Simulation summary

| formula | space group | case | functional | remark | result |
|---|---|---|---|---|---|
| AsSe | Fm-3m | - | LDA | doubtful | DOS within ~0.2 eV of EF 0.586 states/eV per atom; average vF 13.44 10⁵ m/s |
| rhombohedral Al4PAs2Sb | R3m, #160 | - | r²SCAN | - | lowest zone-center optical phonon frequency (negative if imaginary) 53.57 1/cm |
| orthorhombic CoBaGe2 | Pnma, #62 | - | GGA-PBE | - | lattice parameter a 7.466 angstrom; b-axis lattice constant 4.060 angstrom; lattice parameter c 12.58 angstrom |
| rhombohedral MnGeCl6 | R3, #146 | - | r²SCAN | - | net magnetization 0.62 μ_B/atom |
| orthorhombic ordered Mg0.25Zn0.75O | Pmm2, #25 | at 20 GPa | GGA-PBEsol | - | static relative permittivity 7.2 |
| FeRhNi2 | F-43m | - | MACE-MPA-0 (machine-learned potential) | - | C11 170.0 GPa; C12 215.0 GPa; C44 125.2 GPa |
| monoclinic ordered PdTe0.5Se1.5 | P21, #4 | +1.6% (010) biaxial strain | MACE-MPA-0 (machine-learned potential) | - | strain energy Es 2.593 meV atom⁻¹; ⟨σ∥⟩ (tension positive) 1.182 GPa |
| monoclinic ordered Hf0.5Ti0.5Se2 | Pc, #7 | - | GGA-PBEsol | without LO-TO splitting | highest Γ-point phonon frequency 294 1/cm |